First-principles data

Ag3CuAl2 (Pm) by DFT-r2SCAN -> density of states N(E) averaged over approximately E_F ± 0.2 eV 0.211 states/eV per atom, direction-averaged Drude plasma frequency 7.209 eV, ⟨ρλ⟩ (orientational average) 11.62 10⁻¹⁶ Ω m²
Cr3MnAl2 (P4mm), on the lattice of Cr3MnGa2 by DFT (LDA) -> density of states N(E) averaged over approximately E_F ± 0.2 eV 0.680 states/eV per atom
Li₅Se (#189), fixed Ag₅Se cell by DFT-HSE06 -> density of states N(E) averaged over approximately E_F ± 0.2 eV 0.270 states/eV per atom
Ti₂NiSi (#123), fixed V₂NiSi cell by DFT-PBEsol -> density of states N(E) averaged over approximately E_F ± 0.2 eV 0.807 states/eV per atom, average v_F 3.931 10⁵ m/s, maximum spin magnetic moment on a single atom 0.000 Bohr magnetons
Pd2AgZn (P4/mmm), on the lattice of Au2AgZn by rMS-RPBEl -> density of states N(E) averaged over approximately E_F ± 0.2 eV 0.268 states/eV per atom
Mg3SnS4 (P4/mmm) by DFT (LDA) -> density of states N(E) averaged over approximately E_F ± 0.2 eV 0.026 states/eV per atom
Co₂Ge₂STe₃ (#160) by DFT-PBEsol -> density of states N(E) averaged over approximately E_F ± 0.2 eV 0.507 states/eV per atom
Nb₃Pd (#123) by DFT-r2SCAN (remark: doubtful) -> density of states N(E) averaged over approximately E_F ± 0.2 eV 0.984 states/eV per atom